Formula	Symmetry	System	Functional	Ir Mössbauer ΔE_Q [mm/s]	Main component V_zz of the EFG tensor at Ir [×10²¹ V/m²]	(V_xx − V_yy)/V_zz at the Ir site
monoclinic Sr3Ir2Ge4	C2/m	Mössbauer hyperfine parameters of 193Ir	DFT (r2SCAN)	1.36	8.01	0.78